formula, space group, system, method, remark, result
third transition state in the aqueous cleavage of the Si-N bond of Si(NHSiH3)2F-NHSiH3 (a cluster model of silicon nitride) by acid hydrolysis with H3O⁺, -, "3 further explicit waters, etchant at 1 mol/L, associative path; at this point: H transfer", ωB97M-V/SMD//B3LYP-D4, -, Wiberg bond order (WBO) of the silicon–nitrogen bond to the leaving group 0.62; IAO-derived charge of the silicon center 1.80 e; intrinsic atomic orbital (IAO) charge of the departing nitrogen -1.06 e
the aqueous oxidation of the Ge-Si bond of Ge(OSiH3)3-SiH3 (a cluster model of SiGe under its native oxide) by HO2⁻, -, "3 further explicit waters, etchant at 1 mol/L, an alternative to the lowest path found, multistep oxidation", ωB97M-V/SMD//B3LYP-D4, "this method missed its lab check; rough, as a constrained structure stands in for a saddle; the vibrations don't confirm a saddle; ωB97M-V's barriers for Ge and SiGe are far above those from measured etch rates", Gibbs free energy of activation ΔG‡ at 25 °C for the greatest climb from the reactants or any previously reached minimum 75.9 kJ/mol
Cu, No. 225, B interstitial at the (111) ISF, r²SCAN, not checked against measurements, segregation energy at the lowest-energy site in the fault (negative = bound) -0.140 eV
one Nb atom on substrate-free monolayer 1H-WSe2 with one vacant W site, -, at the saddle point for penetration through the sheet, r²SCAN+rVV10, -, z coordinate relative to the sheet's mid-plane -2.24 Å; Q_B(Nb) 1.26 e; local magnetic moment on the Nb atom from Hirshfeld partitioning 1.72 μ_B; net magnetic moment (spin) 1 μ_B; distance of closest approach between Nb and Se atoms 2.40 Å; ΔE_def(sheet) 1.07 eV
"TiO2:Sn (rutile, 4 Sn_Ti in 8 f.u.)", -, "one SQS supercell relaxed to zero stress, Cm symmetry, parent rutile axes, a ≤ b", PBEsol on r²SCAN+rVV10 geometries, not checked against measurements, average BEC of Ti along a 5.57 e; mean Born charge of titanium in the b direction 5.57 e; ⟨Z*_cc⟩ of Ti 6.94 e; average BEC of Sn along a 4.54 e; mean Born charge of tin in the b direction 4.54 e; ⟨Z*_cc⟩ of Sn 4.88 e
gas-phase dissociative ionization e⁻ + SiCl3(NEt2) → SiCl3⁺ + NEt2 + 2 e⁻, -, -, ωB97M-V//ωB97X-D3(BJ), not checked against measurements, "E_th (thermochemical, 0 K) 11.97 eV"
the gas-phase reaction SnMe3(O2CH) → SnHMe3 + CO2, -, -, ωB97M-V//PBE0-D3(BJ), not checked against measurements, "molar enthalpy of reaction, Δ_rH_m, at 298 K 52.9 kJ/mol; Gibbs free energy of reaction at 298 K and 1 bar 13 kJ/mol; Gibbs free energy of reaction at 500 K and 1 bar -16 kJ/mol; Gibbs free energy of reaction at 700 K and 1 bar -45 kJ/mol"
alpha-quartz SiO2, No. 154, "Sn(Si)–O(i) center, charge +2, spin 1, about C1 symmetry, nucleus: Sn with 5 O at 1.88 to 2.39 Å, part of the defect, 3.42 Å from the atom with the most spin", PBEsol on HSE06 geometries, the isotropic part lacks core polarization, Fermi contact term of the ¹¹⁹Sn hyperfine interaction 12.5 MHz; anisotropic ¹¹⁹Sn hyperfine coupling constant b (A∥ = a + 2b) -0.64 MHz
monoclinic HfO2, P21/c, "Ru on Hf's site, charge -2", r²SCAN, "such values missed their lab check, which had only other elements; the frozen core may make Hf's shifts 10 to 20% too large", "initial-state shift in Hf 4f core-electron binding energy (ΔCEBE) from its perfect-crystal value, for a single atom 3.8 Å from the defect center -0.54 eV; initial-state shift in Hf 4f core-electron binding energy (ΔCEBE) from its perfect-crystal value, for a single atom 3.9 Å from the defect center -0.59 eV"
4H-SiC, No. 186, "Rh(i) defect, net magnetization 0 μB (q = +3), 1 μB (q = +2)", r²SCAN, such values missed their lab check, emission linewidth at 0 K for electron capture by the +3 charge state 0.34 eV
non-crystalline In2O3, -, "O atom (of a hydroxyl; neighbours In at 2.18 Å (which has 6 O), In at 2.18 Å (5 O), In at 2.57 Å (6 O); H at 0.970 Å; 0.97 Å from the defect) at interstitial H (charge +1; as a hydroxyl; nearest metals In at 2.6 Å, In at 2.6 Å, In at 2.8 Å, In at 2.8 Å and In at 3.5 Å)", HSE06 on r²SCAN geometries, such values missed their lab check; a learned potential made the glass, ¹⁷O C_Q -5.89 MHz; EFG asymmetry parameter η 0.80
reaction Al(C2H5)2(EtCp)* → Al(C2H5)2* + (EtCp)* on Al/Ni-terminated NiAl(110), -, -, optB88-vdW//rev-vdW-DF2, "the same calculation in rev-vdW-DF2 missed its lab check; only an estimate, as no saddle converged", "transition-state level on the energy profile, with the gas-phase reactant as zero -1.00 eV"